Simulation summary

| Compound | Case | Method | Isotropic hyperfine parameter a for ¹⁷O [MHz] | Anisotropic ¹⁷O hyperfine coupling constant b (A∥ = a + 2b) [MHz] | ¹⁷O nuclear quadrupole coupling e²Qq/h [MHz] | Integrated spin magnetization in the atom's Voronoi volume [electrons] |
|---|---|---|---|---|---|---|
| baddeleyite-type HfO2 | niobium–tin complex (NbHf–SnHf), charge -2, spin 1/2, about C1 symmetry, nucleus: O with 1 Hf at 2.01 Å, 1 Nb at 2.02 Å and 1 Sn at 2.25 Å, 2.02 Å from the atom with the most spin | PBEsol on HSE06 geometries | 5.57 | -4.36 | 1.66 | 0.042 |